DFT results

formula	space group	functional	enthalpy of formation [eV atom⁻¹]
HfMo₄Ge₃	Ima2	DFT (PBE)	-0.23